Computed values

compound, symmetry, case, method, result
CrVCSi, #160, -, PET-OMat-S (machine-learned potential), c11 290.9 GPa; c12 100.1 GPa; c13 137.8 GPa; c33 383.9 GPa; c44 -3.97 GPa
B1 ZrN, -, under biaxial strain of -1% in the (001) plane, PET-MAD-S 1.6 (machine-learned potential), lowest q = 0 optical phonon frequency ν_opt (minus sign if imaginary) 468.4 cm-1
spinel In2ZnO4, #227, uniaxial strain ε = -1.2% along [001], PBE, ρ 6.449 g cm⁻³; mean nearest-neighbour distance 2.095 Å; shortest Zn–neighbor distance in the first coordination shell 2.054 Å; longest Zn bond length in the first coordination shell 2.054 Å; average transverse strain 0.426 %
Sn2Cu3Co3, #166, -, PW91, mean atomic volume 13.9 Å³ per atom